Computed values

With r2SCAN, we obtain for hcp-Ru STGB (202̄1)[12̄10] with Si solute (substitutional at the most open Ru site, one solute per 0.72 nm²) (remark: this method missed its lab check) an impurity segregation energy with respect to the substitutional position in bulk Ru (negative = attractive) of -0.34 eV.